First-principles data

Formula  Symmetry  Functional  Result  experiment
PdPtInPb  Cmcm  r2SCAN meta-GGA  D_calc 13.17 g/cm³; energy above the convex hull of competing phases 56 meV/atom; crystal binding energy relative to isolated atoms 4.15 eV/atom; total DOS at the Fermi energy 0.39 per eV per atom  -
Zr₂Mn₂FeAl  Cmcm  r2SCAN meta-GGA  D_calc 6.31 g/cm³; energy above the convex hull of competing phases 51 meV/atom; crystal binding energy relative to isolated atoms 4.61 eV/atom; total DOS at the Fermi energy 0.81 per eV per atom  -
LaYSe₃  Cmcm  r2SCAN+rVV10  D_calc 5.63 g/cm³; energy above the convex hull of competing phases -1 meV/atom; crystal binding energy relative to isolated atoms 5.62 eV/atom  -
Mg8Cd7Sn16GeP32  P1  HSEsol  D_calc 4.17 g/cm³  -
TiIn₃₁P₃₂  P4̄3m  r2SCAN+rVV10  D_calc 4.70 g/cm³; energy above the convex hull of competing phases 29 meV/atom; crystal binding energy relative to isolated atoms 3.49 eV/atom  -
Y₁₀Al₃Th₄N₁₂  P3̄m1  r2SCAN meta-GGA  D_calc 7.09 g/cm³; energy above the convex hull of competing phases 81 meV/atom; crystal binding energy relative to isolated atoms 6.19 eV/atom; total DOS at the Fermi energy 0.28 per eV per atom  -
MnFe₂B₃  Cmcm  r2SCAN meta-GGA  D_calc 6.71 g/cm³; energy above the convex hull of competing phases 17 meV/atom; crystal binding energy relative to isolated atoms 5.52 eV/atom; total DOS at the Fermi energy 0.43 per eV per atom  -
ZnSnSbAs  Cc  r2SCAN+rVV10  D_calc 5.67 g/cm³; energy above the convex hull of competing phases 12 meV/atom; crystal binding energy relative to isolated atoms 2.91 eV/atom  -
Ba₈Au₉Bi₉  P6₃mc  r2SCAN meta-GGA  D_calc 8.84 g/cm³; energy above the convex hull of competing phases 40 meV/atom; crystal binding energy relative to isolated atoms 3.43 eV/atom; total DOS at the Fermi energy 0.17 per eV per atom  -
Na3SeF  P4/mbm  r2SCAN meta-GGA  D_calc 3.12 g/cm³; energy above the convex hull of competing phases 16 meV/atom; crystal binding energy relative to isolated atoms 3.26 eV/atom  -
As₂O₅  P2₁/c  r2SCAN+rVV10  D_calc 4.86 g/cm³; crystal binding energy relative to isolated atoms 4.12 eV/atom  As2O5 (P212121): cohesive energy = 4.0329 eV per atom (0 K); As2O5 (phase not stated): density = 4.32 g/cm³ (described as amorphous powder)
Fe₂Pd₆Cu  P3̄1m  r2SCAN meta-GGA  D_calc 10.60 g/cm³; crystal binding energy relative to isolated atoms 4.29 eV/atom; total DOS at the Fermi energy 0.727 per eV per atom  -